Calculated properties

hybrid DFT (HSE06) predicts that Tiᵢ in Ti₃Sn₇O₂₀ (space group No. 65) has a (+4/+3) CTL above the VBM of 2.27 eV, a (+4/+3) CTL below the CBM of 1.43 eV, a (+3/+2) CTL above the VBM of 2.84 eV and a (+3/+2) CTL below the CBM of 0.86 eV. r2SCAN+rVV10 with HSE06 band edges predicts that As(Se) in RbAgSe₄ (space group No. 19) (site 4a at 0.14 0.36 0.82, in the growth that favours it most) has a formation energy with the Fermi level at midgap of 0.90 eV. DFT (r2SCAN) predicts that the Dy₂CuGe₆ (011) surface (space group No. 38) (top layer half a plane of Ge, then Ge and Ge) has a work function Φ of 4.41 eV. r2SCAN with HSE06 band edges predicts that Li(Mg) in Li₂Mg₂(SO₄)₃ (space group No. 60) (remark: further charges may be stable) has a zero-phonon line (ZPL) for electron capture at q = 0 of 5.66 eV, a reorganisation energy λ for electron capture by a centre of charge 0 of 1.66 eV, a mean energy of the phonons coupled to electron capture by a center of charge 0 of 94 meV, a lower bound on the Huang–Rhys factor S for electron capture in charge state 0 of 17.7, a classical electron capture barrier for charge state 0 of 2.41 eV and a vertical emission energy for radiative electron capture by the 0 state of 4.00 eV.